First-principles data

r²SCAN run on wolframite-type InVO4, Cu dopant on a vanadium site (Cu_V), substituted fraction x = 1/4 finished: unit cell dimension a = 4.724 Å, cell parameter along the b axis = 5.591 Å, lattice parameter c = 4.978 Å, average distance from the dopant site to its 6 nearest neighbors = 1.889 Å, relative change in volume per atom = -0.381 %
LDA run on Ta2Mo2Se5Te3 (P3m1, #156), Bi dopant on a Te site (Bi_Te) (site 1 of 3), substituted fraction x = 1/9 finished: D(E) averaged from about 0.4 eV below to about 0.4 eV above E_F = 0.445 states/eV per atom, total spin magnetic moment of the cell = 0.005 Bohr magnetons, maximum site-projected spin moment = 0.001 Bohr magnetons
GGA-PBEsol run on CSi7 (C2/m, #12) finished: D(E) averaged from about 0.2 eV below to about 0.2 eV above E_F = 0.399 states/eV per atom
HSE06@PBE run on Al2GaB3N6 (P31m, #157), (10-10) facet, 8.6 Å slab finished: ionization potential (IP) = 6.03 eV